r²SCAN + Landauer transport predicts that C solute at an interstitial site of the Σ27 (1 -4 1)/(-11 -4 5) asymmetric boundary in fcc Cu, 35.4° (position 22 in the MLIP stability order of 65 sites (most stable = 1), coverage of 1.23 solute atoms per nm²) (remark: this method missed its lab check on pure metals' clean boundaries) has a ΔRA relative to the clean boundary of 0.116 fΩ m², a RA of 0.283 fΩ m², a mean electron reflectivity of 24.2 % and a G/A (Landauer) of 0.8568 ×10¹⁵ S/m². PBEsol + Landauer transport gives interstitial H impurity at the asymmetric Σ75 grain boundary (3 -4 0)/(2 -11 10) of bcc Mo, misorientation angle 52.2° (position 107 in the MLIP stability order of 210 sites (most stable = 1), coverage of 0.67 solute atoms per nm²) (remark: the same calculation in r2SCAN missed its lab check on pure metals' clean boundaries) a ΔRA relative to the clean boundary of 0.011 fΩ m², a RA of 0.917 fΩ m², an average reflection probability R for electrons incident from the (3 -4 0) grain of 53.1 %, an average reflection probability R for electrons incident from the (2 -11 10) grain of 52.4 % and a G/A (Landauer) of 0.5750 ×10¹⁵ S/m². LAK + Landauer transport gives Mo at the Σ11 (113)[1-10] symmetric tilt grain boundary in fcc Ir (substituting for Ir, 8.16 solute atoms per nm²) (remark: the same calculation in r2SCAN missed its lab check on pure metals' clean boundaries; the solute hardly binds there; the solute's site lies off the boundary plane; may not be converged) a ΔRA relative to the clean boundary of 0.492 fΩ m², a RA of 0.790 fΩ m², a mean electron reflectivity of 61.3 % and a G/A (Landauer) of 0.7756 ×10¹⁵ S/m². LAK + Landauer transport predicts that P on the Al site at the Σ3 (111)[1-10] symmetric tilt grain boundary of CsCl-type RuAl (6.49 solutes per nm² of boundary) (remark: the same calculation in r2SCAN missed its lab check on pure metals' clean boundaries; may not be converged) has a ΔRA relative to the clean boundary of 0.2 fΩ m², a RA of 1.73 fΩ m², a mean electron reflectivity of 70.5 % and a G/A (Landauer) of 0.4088 ×10¹⁵ S/m². LAK + Landauer transport predicts that Sn solute at the (10-11)[1-210] STGB in hcp Ru (solute in place of Ru, solute density per area 1.52 nm⁻²) (remark: the same calculation in r2SCAN missed its lab check on pure metals' clean boundaries; may not be converged) has a ΔRA relative to the clean boundary of 0.217 fΩ m², a RA of 0.505 fΩ m², a mean electron reflectivity of 45.1 % and a G/A (Landauer) of 0.8941 ×10¹⁵ S/m². LAK + Landauer transport gives interstitial C at the asymmetric 52.2° grain boundary (3 -4 0)/(2 -11 10) (Σ75) in CsCl-type NiAl (site ranked 14 of 108 from the most stable by a learned potential, 0.81 solute atoms per nm²) (remark: the same calculation in r2SCAN missed its lab check on pure metals' clean boundaries; may depend on the cell's size; may not be converged) a ΔRA relative to the clean boundary of 0.040 fΩ m², a RA of 0.818 fΩ m², an average reflection probability R for electrons incident from the (3 -4 0) grain of 45.4 %, an average reflection probability R for electrons incident from the (2 -11 10) grain of 46.0 % and a G/A (Landauer) of 0.5588 ×10¹⁵ S/m². PBEsol + Landauer transport gives Sn at the Σ5 (210)[001] symmetric tilt grain boundary of Rh (fcc) (solute in place of Rh, solute density per area 6.19 nm⁻²) (remark: the same calculation in r2SCAN missed its lab check on pure metals' clean boundaries; may not be converged) a ΔRA relative to the clean boundary of 0.305 fΩ m², a RA of 0.622 fΩ m², a mean electron reflectivity of 59.3 % and a G/A (Landauer) of 0.9536 ×10¹⁵ S/m². PBEsol + Landauer transport predicts that Cu substituting for Al at the Σ3 (112)[1-10] symmetric tilt grain boundary in L12 Al3Sc (1.22 solutes per nm² of boundary) (remark: the same calculation in r2SCAN missed its lab check on pure metals' clean boundaries; the solute hardly binds there; the solute's site lies off the boundary plane; may not be converged) has a ΔRA relative to the clean boundary of 0.2 fΩ m², a RA of 1.93 fΩ m², a mean electron reflectivity of 52.2 % and a G/A (Landauer) of 0.2699 ×10¹⁵ S/m². PBEsol + Landauer transport predicts that O interstitial at the asymmetric Σ27 (1 -4 1)/(-11 -4 5) grain boundary in bcc W (θ = 35.4°) (position 2 in the MLIP stability order of 88 sites (most stable = 1), coverage of 0.78 solute atoms per nm²) (remark: the same calculation in r2SCAN missed its lab check on pure metals' clean boundaries; the solute changed the boundary's structure) has a ΔRA relative to the clean boundary of 0.089 fΩ m², a RA of 1.45 fΩ m², an average reflection probability R for electrons incident from the (1 -4 1) grain of 58.1 %, an average reflection probability R for electrons incident from the (-11 -4 5) grain of 57.3 % and a G/A (Landauer) of 0.3970 ×10¹⁵ S/m².